With r2SCAN+rVV10, we obtain for C10H10Br2Cl4CoN2 [P-1] a density-of-states mass of conduction electrons of 4.6 m_0, an effective conduction band density of states (300 K) of 2.5e+20 cm^-3, an energy separation to the next conduction band of the same spin of 0.18 eV, a ΔE from CBM to opposite-spin CBM of 0.02 eV, a hole DOS mass mdh of 14 m_0 and a VB effective density of states at 300 K of 1.3e+21 cm^-3.

With r2SCAN meta-GGA, we obtain for orthorhombic cobalt phosphoselenide [Pca2₁] an electric field gradient Vzz at Se of 15.6 ×10²¹ V/m² and a η of the EFG at Se of 0.08.

Calculations on tetragonal Ti₂Pd₂Au₂InAl [P4̄m2] with r2SCAN meta-GGA yield a reflectivity at 450 nm of 47 %, a reflectivity at 550 nm of 43 %, a reflectivity at 633 nm of 42 % and a reflectivity at 650 nm of 43 %.

With r2SCAN meta-GGA, we obtain for FeCo5 [P-62m] an avg. Bader charge (Fe) of 0.26 e and an avg. Bader charge (Co) of -0.05 e.

With r2SCAN meta-GGA, we obtain for tetragonal LiGeBO₄ [I4̄] a number of 2p electrons per oxygen atom in filled states of 5.0 and an occupied O 2p band centre relative to the VBM of -2.42 eV.

With r2SCAN meta-GGA, we obtain for monoclinic Sr₈Pt₂Au [C2/m] a stiffness matrix element C44 of 9.4 GPa, a stiffness matrix element C55 of 14.8 GPa, a stiffness matrix element C66 of 15.3 GPa, a stiffness matrix element C15 of -5.1 GPa, a stiffness matrix element C25 of 1.5 GPa and a stiffness matrix element C35 of 1.0 GPa.

Calculations on tetragonal YRu₄Si₂ [P4₂/mnm] with r2SCAN meta-GGA (remark: metallic, and in good metals electrons carry most of the heat) yield a Pugh ratio (K/G) of 3.12, a longitudinal sound velocity of 6.03 km/s, a transverse elastic wave velocity vt of 2.85 km/s, an average sound velocity of 3.21 km/s, a T_Debye of 385 K and a lower limit of lattice thermal conductivity of 1.1 W/m·K.

Calculations on Ba2AuGa2 [C2/c] with r2SCAN meta-GGA yield a plasma frequency ωp of 2.32 eV, an rms electron group velocity at EF of 3.64 ×10⁵ m/s, a product of electrical resistivity ρ and carrier mean free path λ of 35.2 ×10⁻¹⁶ Ω m², a plasma frequency along the direction where it is lowest of 1.92 eV, a maximum plasma frequency of 2.83 eV and a product of bulk resistivity and mean free path (ρ0λ) along the optimal axis of 25.8 ×10⁻¹⁶ Ω m².

With r2SCAN meta-GGA, we obtain for YMg11In [C2/m] a L* of 91, a color coordinate a* of 0.00, a yellowness (b*) of -1 and a chroma C* of 1.

Calculations on monoclinic strontium manganite [C2/c] with r2SCAN+U shifted to the HSE06 gap yield an optical absorption edge at 1 μm⁻¹ (direct transitions only) of 4.21 eV, a computed offset of the absorption onset above the band gap of 0.23 eV, an optical absorption edge at 10 μm⁻¹ (direct transitions only) of 4.46 eV, a direct absorption coefficient at 589 nm of 0.00 per μm and an ideal solar cell efficiency for a 0.5 μm thick absorber with direct absorption only of 0.0 %.

With r2SCAN+rVV10, we obtain for rhombohedral Fr₄CdBi₂ [R3̄m] a me* (∥ ab) of 0.19 m_0 and a c-axis electron effective mass of 0.22 m_0.

Calculations on tetragonal Fr₂K₅O₂Br₃ [I4/mmm] with r2SCAN+rVV10 yield an atomic volume of 31.9 Å^3/atom.